HoPt2Si (space group Pnma) by PBE (remark: 4f moments left out) => magnetic moment 0.00 μB per atom
CoBeB (space group P3212) by r2SCAN => magnetic moment 0.00 μB per atom
LaCdSbO (space group P4/nmm) by r2SCAN+rVV10 => magnetic moment 0.00 μB per atom
Zr3N2Se2Br2 (space group R-3m) by r2SCAN+rVV10 => magnetic moment 0.00 μB per atom